AuIn (Cmcm), (001) surface, 12.8 Å film by hybrid DFT (HSE06) (remark: doubtful) → density of electronic states g(E) within roughly 0.2 eV on either side of the Fermi level 0.328 states/eV per atom
GaSe2 (P-1), sheet, 2 layers by r2SCAN+D3(BJ) → ionization potential 4.91 eV